With DFT-PBEsol, we obtain for a (001) film of PtPd8Sn2 (about 12 Å thick (on the ordered crystal's own axes), with Cu for the outermost Pd) an electron work function of 4.41 eV.